{"formula": "Al4C3", "sg": "P-3m1", "case": "carriers: electrons", "xc": "PBEsol, with HSE06's band energies", "electron mobility μ_e along the most favorable axis, from full electron–phonon matrix elements [cm2/V·s]": 880, "μ_e ⊥ c (tetragonal, trigonal or hexagonal) [cm2/V·s]": 770, "c-axis electron mobility (tetragonal, trigonal or hexagonal) [cm2/V·s]": 880, "product of the electron mobility and the 3/2 power of the relative DOS effective mass [cm2/V·s]": 360, "electron transport relaxation time τ_e [fs]": 120, "thermopower magnitude at an electron density of 10¹⁸ cm⁻³ from the same model [uV/K]": 370}
{"formula": "(111) orthorhombic vanadium dioxide fluoride surface", "sg": "#59", "xc": "r2SCAN+rVV10", "surface energy γ [J m⁻²]": 0.11}
{"formula": "Ag3HgVO4", "sg": "P1", "xc": "TASK", "calculated E_g^dir − E_g (TASK) [eV]": 0.24}
{"formula": "tetragonal intermetallic TiGaAl2", "sg": "#139", "xc": "r2SCAN meta-GGA", "magnetic moment [μB per atom]": 0.00}
{"formula": "tetragonal silver zinc oxide Ag2ZnO2", "sg": "#92", "case": "temperature: 900, bands: hse06, carriers: electrons, doping: 19", "xc": "strained cells' levels (r2SCAN, without spin-orbit coupling)", "electron deformation potential [eV]": 3.9}
{"formula": "tetragonal lead vanadium oxide PbVO3", "sg": "#87", "xc": "r2SCAN+U", "E_form [eV/atom]": -2.06}
{"formula": "Dy2MgGe2", "sg": "P4/mbm", "xc": "r2SCAN meta-GGA", "room-temperature resistivity [μΩ cm]": 36.4}
{"formula": "CuS2", "sg": "Pnnm", "case": "(001) surface", "xc": "r2SCAN+rVV10", "work function Φ [eV]": 5.22}
{"formula": "rhombohedral WAs2Te2", "sg": "#160", "xc": "r2SCAN+rVV10", "crystallographic density D_x [g/cm^3]": 7.53, "energy relative to competing phases [meV/atom]": 29, "cohesive energy [eV/atom]": 3.95}
{"formula": "cubic ordered BaTa0.5Nb0.5O3", "sg": "#225", "xc": "r2SCAN meta-GGA", "second-highest principal plasma energy divided by the highest": 1, "fraction of incident solar radiation absorbed by a flat surface [%]": 52, "visible light transmission (VLT) at 10 nm film thickness [%]": 90, "plasmonic FOM (−Re ε/Im ε) at 633 nm": 0.51, "optical reflectivity at a wavelength of 633 nm [%]": 35, "redness minus yellowness (a* − b*)": 15}
{"formula": "(22-43) C40 niobium disilicide surface", "sg": "#180", "xc": "GGA-PBEsol", "surface energy γ [J m⁻²]": 2.33}
{"formula": "triclinic ordered CuIn0.5Al0.5Se0.5S1.5", "sg": "#1", "xc": "the Bethe-Salpeter equation for an X-ray absorption spectrum (on r2SCAN's bands)", "remark": "at one of S's 3 sites", "BSE absorption cross-section at the first S K-edge peak [Mb]": 0.15}
{"formula": "trigonal Sb5Te4", "sg": "#164", "xc": "vdW-DF-cx", "mean atomic volume [Å³/atom]": 31.1}
{"formula": "tetragonal ordered Na0.125Li0.875Mg0.5Cd0.5Bi", "sg": "#119", "xc": "r2SCAN+rVV10", "bulk modulus K [GPa]": 36}
{"formula": "CuSc2AsSe2", "sg": "R3m", "case": "wavelength: 248", "xc": "HSE06 with independent particles, at long wavelengths", "independent-particle refractive index n(λ → ∞) from the HSE06 band structure": 3.24, "long-wavelength birefringence in the independent-particle approximation with HSE06 bands": 0.023}
{"formula": "MgCd2Te3", "sg": "Cc", "xc": "DD-r2SCANH with spin-orbit coupling", "smallest vertical gap relative to the band gap E_g, both from DD-r2SCANH [eV]": 0.00}
{"formula": "orthorhombic holmium indium oxide Ho4In2O9", "sg": "#36", "xc": "HSE06 hybrid DFT", "remark": "4f levels left out", "calculated minimum direct band gap [eV]": 4.10}
{"formula": "monoclinic aluminium tantalate", "sg": "#13", "xc": "HSE06 hybrid DFT", "magnetic moment [μB per atom]": 0.00}
{"formula": "tetragonal lithium platinum germanide Li3Pt4Ge", "sg": "#139", "case": "spin-orbit: if heavy", "xc": "the bands' velocities (r2SCAN, with PBEsol's spin-orbit correction)", "unscreened free-carrier plasma energy (r2SCAN meta-GGA, any SOC correction included) [eV]": 5.37}
{"formula": "tetragonal ordered Li3Sn0.5Ge0.5", "sg": "#123", "xc": "GGA-PBEsol", "E_form [eV/atom]": -0.37}
{"formula": "rhombohedral silver palladium aluminum oxide AgPdAl2O4", "sg": "#166", "xc": "r2SCAN, for the best-conducting or the mean polarisation", "threshold energy for interband transitions to give ε″ = 1 (most conductive or averaged polarisation) [eV]": 0.65}
{"formula": "Ta4Nb2C5", "sg": "C2/m", "case": "(131) surface", "xc": "r2SCAN meta-GGA", "surface energy γ [J m⁻²]": 1.92}
{"formula": "rhombohedral ordered Hf0.5Zr0.5C", "sg": "#166", "xc": "r2SCAN meta-GGA", "phonon-limited resistivity at 300 K along the most conductive direction (r2SCAN) [μΩ cm]": 15.37, "resistivity anisotropy ρ_max/ρ_min (r2SCAN)": 1.01, "Ziman resistivity ρ_e-ph at T = 77 K (r²SCAN) [μΩ cm]": 0.95, "phonon-limited TCR at 300 K [% per K]": 0.507, "τ_Drude (300 K, r2SCAN) [fs]": 26.6, "plasma energy ħω_p (r2SCAN) [eV]": 3.45}
{"formula": "Sc4Zr3O12", "sg": "R3", "xc": "r2SCAN meta-GGA", "mean atomic volume [Å³/atom]": 11.6}
{"formula": "(151) orthorhombic erbium nickel zinc silicide ErNiZnSi2 surface", "sg": "#65", "case": "spin-restricted", "xc": "r2SCAN meta-GGA", "work function Φ [eV]": 4.00}
{"formula": "monoclinic cesium thallium manganese oxide Cs6TlMnO6", "sg": "#11", "xc": "r2SCAN meta-GGA", "mean atomic volume [Å³/atom]": 27.4}
{"formula": "orthorhombic cobalt beryllium boride Co2BeB2", "sg": "#65", "xc": "r2SCAN meta-GGA", "crystallographic density D_x [g/cm^3]": 6.33, "energy relative to competing phases [meV/atom]": 73, "cohesive energy [eV/atom]": 5.32, "DOS at the Fermi level [per eV per atom]": 0.26}
{"formula": "orthorhombic magnesium aluminum oxide Mg5Al6O14", "sg": "#51", "xc": "r2SCAN meta-GGA", "bulk modulus K [GPa]": 182}
{"formula": "orthorhombic scandium rhodium silicide ScRhSi", "sg": "#62", "xc": "GGA-PBEsol", "magnetic moment [μB per atom]": 0.00}
{"formula": "(211) tetragonal magnesium platinum hydride Mg2PtH surface", "sg": "#140", "xc": "r2SCAN meta-GGA", "work function Φ [eV]": 3.87}
{"formula": "pyrochlore TlTaO3", "xc": "r2SCAN meta-GGA", "E_form [eV/atom]": -2.48}
{"formula": "monoclinic Cs2Hf3O6(O2)", "sg": "#11", "xc": "r2SCAN0", "magnetic moment [μB per atom]": 0.00}